Formula; Case; Theory; Remark; Result
amorphous HfO2 sandwiched between TaN(001) electrodes; "Ta atom (bonded to 1 O at 2.13 Å, 5 N at 2.22 to 2.30 Å and 1 Ta at 2.80 Å; in the electrode's outer plane) in a stack"; LAK ΔSCF on r2SCAN geometries; "atoms' shifts narrowly missed their lab check; one small model of the interface"; "Ta 4f binding-energy shift from gaseous TaF5 (Fermi-level reference for the solid, vacuum-level reference for the gas) -11.79 eV; Ta 4f core-level shift relative to the mean binding energy inside the electrode -0.13 eV"
amorphous Al2O3 between TaN(001) electrodes with 4.8 more O per nm²; "Ta atom (bonded to 1 O at 2.04 Å and 5 N at 2.22 to 2.28 Å; in the electrode's outer plane) in a stack"; PBEsol ΔSCF on r2SCAN geometries; "atoms' shifts narrowly missed their lab check; one small model of the interface; the stack has a lower, rebuilt form"; "Ta 4f binding-energy shift from gaseous TaF5 (Fermi-level reference for the solid, vacuum-level reference for the gas) -11.37 eV; Ta 4f core-level shift relative to the mean binding energy inside the electrode -0.08 eV; initial-state component of the tantalum 4f chemical shift from the mean peak position inside the electrode 0.02 eV; final-state effect on the tantalum 4f binding energy relative to the average inside the electrode -0.10 eV"